Simulation summary

| compound | space group | theory | remark | energy of mixing from B6Sb and B6P in the R-3m structure [meV/atom] |
|---|---|---|---|---|
| B₁₂SbP | R3m | WC | doubtful: it includes the strain energy of another functional's geometry | 22.98 |